## rocksalt BaS, -1% equibiaxial strain in (001)
PBE+D3(BJ)+SOC results
computed smallest direct gap: 2.152 eV
measured: unstrained BaS (NaCl type, Fm-3m): smallest direct gap = 3.94 eV (single crystal, 2 K, direct gap at X point)

## Na2Te (sodium telluride) in Fm-3m
r²SCAN results
computed smallest direct gap: 2.696 eV